Computed values

According to optB86b-vdW, ordered Mg0.5Zn0.5Te in P3m1, no. 156 has a crystallographic density D_x of 4.67 g/cc and an E_hull (compound itself excluded from the hull) of 91 meV/atom.